First-principles data

Al5PAsSb3 in Imm2 was studied in evGW0@r2SCAN, where its computed band-gap energy equals 1.73 eV.
Within mBEEF, HfZrTiMnAl3 in P3m1 (remark: doubtful) is found to have a ΔHf of -0.35 eV/atom.